Calculated properties

Task: estimate the r²SCAN result for the Ga_Si-P_C associate in 4H-SiC (4H polytype, charge 0, Cs symmetry, atom: the defect's P, with 3 Si and 1 Ga as neighbours).
Answer: on-site force constant along the stiffest axis (all other atoms fixed) 28.1 eV/Å², self-force constant along the middle principal axis with the rest of the lattice frozen 27.3 eV/Å² and smallest eigenvalue of the on-site force-constant matrix with all other atoms held fixed 24.8 eV/Å²

Task: estimate the r²SCAN result for the C_i-C_i associate in C (space group No. 227) (charge -1, C1 symmetry, atom: the defect's C with the shorter distance to its nearest C, with 3 C as neighbours).
Answer: on-site force constant along the stiffest axis (all other atoms fixed) 108.4 eV/Å², self-force constant along the middle principal axis with the rest of the lattice frozen 83.1 eV/Å² and smallest eigenvalue of the on-site force-constant matrix with all other atoms held fixed 17.8 eV/Å²

Q: What does r²SCAN give for the Hf_Y-N_O associate in cubic Y2O3 (charge 0, C1 symmetry, atom: the defect's N, with 1 Hf, 3 Y and 2 O as neighbours)?
A: The on-site force constant along the stiffest axis (all other atoms fixed) is 21.8 eV/Å², the self-force constant along the middle principal axis with the rest of the lattice frozen is 12.2 eV/Å² and the smallest eigenvalue of the on-site force-constant matrix with all other atoms held fixed is 10.1 eV/Å².

Q: What does r²SCAN give for the N_i-N_i associate in 2H-AlN (charge 0, C1 symmetry, atom: the other of the defect's two N, with 2 N and 3 Al as neighbours)?
A: The on-site force constant along the stiffest axis (all other atoms fixed) is 66.4 eV/Å², the self-force constant along the middle principal axis with the rest of the lattice frozen is 51.1 eV/Å² and the smallest eigenvalue of the on-site force-constant matrix with all other atoms held fixed is 11.0 eV/Å².

Q: What does r²SCAN give for the Ge_Zr-Si_Zr associate in monoclinic ZrO2 (charge -2, C1 symmetry, atom: the defect's Si, with 4 O as neighbours) (remark: the structure may be metastable in r2SCAN)?
A: The on-site force constant along the stiffest axis (all other atoms fixed) is 48.2 eV/Å², the self-force constant along the middle principal axis with the rest of the lattice frozen is 41.6 eV/Å² and the smallest eigenvalue of the on-site force-constant matrix with all other atoms held fixed is 30.4 eV/Å².

Task: estimate the r²SCAN result for the Ga_Hf-Si_Hf associate in HfZrO4 (space group No. 7) (polar orthorhombic phase, Hf and Zr in alternate (001) planes, charge -1, C1 symmetry, atom: the defect's Si, with 4 O as neighbours).
Answer: on-site force constant along the stiffest axis (all other atoms fixed) 43.4 eV/Å², self-force constant along the middle principal axis with the rest of the lattice frozen 40.1 eV/Å² and smallest eigenvalue of the on-site force-constant matrix with all other atoms held fixed 30.3 eV/Å²

Q: What does r²SCAN give for P on Ge's site next to interstitial O in diamond-cubic Ge (space group Fd-3m) (at the measured lattice, charge +1, Cs symmetry, atom: the defect's O, with 1 P and 1 Ge as neighbours)?
A: The on-site force constant along the stiffest axis (all other atoms fixed) is 45.2 eV/Å², the self-force constant along the middle principal axis with the rest of the lattice frozen is 4.49 eV/Å² and the smallest eigenvalue of the on-site force-constant matrix with all other atoms held fixed is 0.90 eV/Å².

Q: What does r²SCAN give for the Mo_W-H_i associate in 2H-WSe2 (2H polytype, at the measured lattice, charge 0, C2v symmetry, atom: the defect's H, with 2 W and 1 Mo as neighbours)?
A: The on-site force constant along the stiffest axis (all other atoms fixed) is 6.50 eV/Å², the self-force constant along the middle principal axis with the rest of the lattice frozen is 4.61 eV/Å², the smallest eigenvalue of the on-site force-constant matrix with all other atoms held fixed is 2.71 eV/Å² and the EZP(H) − EZP(D) in the harmonic approximation is 60 meV.

Q: What does r²SCAN give for a C_As center in zinc-blende AlAs (charge -1, Td symmetry, atom: the defect's C, with 4 Al as neighbours)?
A: The on-site force constant along the stiffest axis (all other atoms fixed) is 14.2 eV/Å², the self-force constant along the middle principal axis with the rest of the lattice frozen is 14.2 eV/Å² and the smallest eigenvalue of the on-site force-constant matrix with all other atoms held fixed is 14.2 eV/Å².

Task: estimate the r²SCAN result for the Vac_Zr-H_i associate in zircon (ZrSiO4) (charge -3, C1 symmetry, atom: the defect's H, with 1 O as neighbours).
Answer: on-site force constant along the stiffest axis (all other atoms fixed) 44.5 eV/Å², self-force constant along the middle principal axis with the rest of the lattice frozen 2.73 eV/Å², smallest eigenvalue of the on-site force-constant matrix with all other atoms held fixed 0.71 eV/Å² and EZP(H) − EZP(D) in the harmonic approximation 83 meV

Q: What does r²SCAN give for the F_O-H_i associate in cubic Sc2O3 (space group No. 206) (charge 0, C1 symmetry, atom: the defect's H, with 4 Sc and 6 O as neighbours)?
A: The on-site force constant along the stiffest axis (all other atoms fixed) is 7.12 eV/Å², the self-force constant along the middle principal axis with the rest of the lattice frozen is 5.62 eV/Å², the smallest eigenvalue of the on-site force-constant matrix with all other atoms held fixed is 2.90 eV/Å² and the EZP(H) − EZP(D) in the harmonic approximation is 63 meV.

Q: What does r²SCAN give for Cl on As's site in zinc-blende GaAs (space group F-43m) (charge 0, C2v symmetry, atom: the defect's Cl, with 4 Ga as neighbours)?
A: The on-site force constant along the stiffest axis (all other atoms fixed) is 5.46 eV/Å², the self-force constant along the middle principal axis with the rest of the lattice frozen is 3.90 eV/Å² and the smallest eigenvalue of the on-site force-constant matrix with all other atoms held fixed is 0.91 eV/Å².